In2Ga3AlSb4As2 (space group Cm) by DFT-PBE (remark: doubtful: it includes the strain energy of another functional's geometry) => ΔE_mix vs. Cm In2Ga3AlAs6 and Cm In2Ga3AlSb6 28.43 meV/atom